InGaB3P5 [Cm] by PBEsol → volume 15.3 Å³ per atom
SrTi2C2 [I4/mmm] by PBEsol+DMFT → calculated band gap 0.00 eV
AlIn3GeO8 [Cm] by rVV10 → calculated band gap 1.32 eV
Al2CuPtIr2 [#5] by AM05 → volume 13.7 Å³ per atom
Ga2Al2Ba [#139] by PBEsol → resistivity at 300 K 27.0 μΩ cm
CsBe2Cl5 [C2] by HSE06 → formation energy -1.74 eV per atom
In2RbCsBr6 [#8] by r²SCAN (remark: without LO-TO splitting) → highest zone-center phonon frequency 230 cm⁻¹
VSr3PO8 [#160], at 5 GPa by PBEsol → calculated smallest direct gap 3.985 eV
rhombohedral AlLaO3 [#167], +1.5% shear strain between [1-100] and [11-20] by PBEsol → static dielectric constant 26.4 [expt.: unstrained AlLaO3 (perovskite, R-3c): static permittivity 23 (ceramic, at microwave frequency)]
Al2In3P2As3 [#160], on the lattice of In3Ga2P2As3 by PBEsol (remark: without LO-TO splitting) → highest zone-center phonon frequency 425 cm⁻¹
PtRu2Y3 [#123], on the lattice of Y3Ru2Ni by rMGGAC → density of states within about 0.2 eV of the Fermi level 0.378 states/eV per atom
W5V3 [#123] by PBEsol → bulk modulus 277 GPa
SrCu2SiS3Se [P1] by r²SCAN → lowest optical phonon at the zone centre (negative if imaginary) 45.47 cm⁻¹, mean electronic relative permittivity 5.981, long-wavelength refractive index (mean over directions) 2.446
Ga3CdIn2Zn2Sr2 [#5] by PET-OMat-S (machine-learned potential) → formation energy -0.32 eV per atom
Sc3In2Al2N7 [R-3m], +2% biaxial strain in the (0001) plane by HSE06 (remark: without LO-TO splitting) → highest zone-center phonon frequency 706 cm⁻¹
CsRbKAt3 [C2/m] by optB88-vdW → calculated band gap 2.99 eV
ZnInY4 [#123] by r²SCAN → formation energy -0.33 eV per atom
ZnSiN2 [#160] by PBEsol → mean electron effective mass 0.22 electron masses
CaAl2As2 [R-3m], on the lattice of CaIn2As2 by WC (remark: doubtful: the gap is so narrow that the bands may be crossed or inverted) → calculated band gap 0.04 eV
Cd5HgSe2Te4 [#156] by AM05 (remark: doubtful: it includes the strain energy of another functional's geometry) → formation energy -0.41 eV per atom
AgBaP [#187], -1.5% uniaxial strain along [0001] by WC+SOC → calculated band gap 0.00 eV
Pt4I5Br3 [P1] by r2SCAN+SOC → mean electron effective mass 0.87 electron masses
In5NAs3Sb [#160], at 1 GPa by r²SCAN → change in volume -1.647 %
CuMgAgSe2 [#13] by MS-B86bl → mean electron effective mass 0.30 electron masses
Ta4Ni2S7O5 [#38] by r2SCAN+rVV10 → net magnetic moment 0.06 μB per atom
ZrNa2Cl6 [#148] by rVV10 (remark: without LO-TO splitting) → highest zone-center phonon frequency 305 cm⁻¹
Ti4PN2S [#187] by r²SCAN → density of states within about 0.2 eV of the Fermi level 0.391 states/eV per atom
Cu2NiPbO4 [P2/m] by TM (remark: not the ground state) → net magnetic moment 0.25 μB per atom
InNa2AsI6 [#146] by HSE06 → volume 39.8 Å³ per atom
Zn3HgSe2Te2 [#160], -1% uniaxial strain along [1-100] by PBEsol+D3 → energy relative to the unstrained cell 0.323 meV/atom, uniaxial stress, positive in tension -0.406 GPa
AlInCu2O4 [#12] by PBEsol+U → mean electron effective mass 0.38 electron masses
In2Pd3Zn [P4/mmm] by HSE06 → formation energy -0.70 eV per atom